According to HSE06, triclinic NaBaP3O9·3H2O [#2] has a computed band gap of 7.23 eV.

At the r2SCAN level, monoclinic LaNiGa [#12] shows an electrons per atom (filled shells, La 5d) of 2.2, a band centre from the Fermi level (filled shells, La 5d) of -2.46 eV, an electrons per atom (filled shells, La 4f) of 0.2, a band centre from the Fermi level (filled shells, La 4f) of -1.66 eV, an electrons per atom (filled shells, Ni 3d) of 8.8 and a band centre from the Fermi level (filled shells, Ni 3d) of -2.17 eV.

At the r2SCAN level, orthorhombic BiFeSe [#61] shows a field gradient Vzz (Fe) of 11.3 ×10²¹ V/m², a field gradient's asymmetry (Fe) of 0.08, a field gradient Vzz (Bi) of 81.5 ×10²¹ V/m², a field gradient's asymmetry (Bi) of 0.09, a quadrupole coupling size (Bi) of 831 MHz and a highest NQR line (Bi) of 138 MHz.

According to r2SCAN, tetragonal LaPt2GeSi [#129] has an electrons per atom (filled shells, Ge 4s) of 1.4, a band centre from the Fermi level (filled shells, Ge 4s) of -8.95 eV, an electrons per atom (filled shells, Ge 4p) of 2.7, a band centre from the Fermi level (filled shells, Ge 4p) of -3.77 eV, an electrons per atom (filled shells, Si 3p) of 2.8 and a band centre from the Fermi level (filled shells, Si 3p) of -4.00 eV.

According to r2SCAN, triclinic Ag4Zn3Al2 [#2] (remark: metallic, and in good metals electrons carry most of the heat) has a bulk over shear modulus of 2.38, a longitudinal sound speed of 4.52 km/s, a transverse sound speed of 2.35 km/s, a mean sound speed of 2.63 km/s, a Debye temperature of 313 K and a minimum lattice thermal conductivity of 0.82 W/(m K).

According to r2SCAN, tetragonal Ca2Cu4Ga3Sn [#115] has a computed band gap with spin-orbit coupling of 0.00 eV.

At the r2SCAN level, BaAg4Zn2 [I4/mmm] shows an interband ε2 (0.5 eV) of 99, an interband ε2 (0.75 eV) of 52, an interband ε2 (1 eV) of 31, an interband ε2 (1.25 eV) of 25, an interband ε2 (1.5 eV) of 24 and an interband ε2 (2 eV) of 21.

According to r2SCAN, rhombohedral CuZnSe2 [#160] has an energy of formation of -0.49 eV per atom.